DFT-HSE06 predicts that FeAuO3 (C2/m) has a largest magnitude of the magnetisation integrated over one Fe-centred atomic sphere of 3.88 μ_B and a largest magnitude of the magnetisation integrated over one O-centred atomic sphere of 0.11 μ_B. r2SCAN+U predicts that CaMn3O(PO4)3 (P21/m) has an average volume per atom of 12 Å^3/atom.